orthorhombic Ba₂SrPbS₄ in Imma / r2SCAN+SOC / SOC-induced valence-band spin splitting: 0.00 meV / linear-in-k valence-band spin-splitting parameter: 0.00 eV Å / conduction band spin-splitting energy: 0.00 meV / linear spin-splitting coefficient of the conduction band: 0.00 eV Å